Simulation summary

| compound | symmetry | case | observed | functional | remark | result |
|---|---|---|---|---|---|---|
| SrFe₂S₄ | I4/m, no. 87 | fixed BaFe₂S₄ cell | - | MS-PBEl | - | largest spin moment on one atom 3.315 μB |
| aluminium nitride | - | under uniaxial strain of -1% in the [0001] direction | unstrained AlN (P63mc): density 3.3 g/cm³ (ceramic, AlN > 97%); unstrained AlN (wurtzite, P63mc): a = 3.11, c = 4.98 Å (298 K, ultrafine powder, X-ray diffraction) | r2SCAN | - | lattice constant a 3.113 Å; lattice constant c 4.929 Å; density 3.291 g/cm³; mean distance to the nearest neighbour 1.886 Å; shortest distance from N to its first shell of neighbours 1.886 Å; longest distance from N to its first shell of neighbours 1.892 Å |
| FrCs₃Br₄ | Cmmm, no. 65 | - | - | PBEsol | without LO-TO splitting | highest zone-center phonon frequency 84 cm⁻¹ |
| Cs₂Li₂OIBr | I4mm, no. 107 | - | - | PBEsol | without LO-TO splitting | highest zone-center phonon frequency 397 cm⁻¹ |
| PbSb₂SnO₆ | R3, no. 146 | - | - | r2SCAN | - | bulk modulus 54 GPa |
| wurtzite magnesium telluride | - | +3% biaxial strain in (0001), no Poisson relaxation | - | LAK | - | energy relative to the unstrained cell 15.90 meV/atom; mean in-plane stress, positive in tension 2.309 GPa |
| Ca2LaTaO6 | R-3 | +0.8% biaxial strain in the (0001) plane | - | PBEsol | - | energy relative to the unstrained cell 1.694 meV/atom; mean in-plane stress, positive in tension 2.364 GPa |
| chalcopyrite CuBSe2 | I-42d | -1.5% biaxial strain in the (100) plane | - | PBEsol | without LO-TO splitting | highest zone-center phonon frequency 596 cm⁻¹ |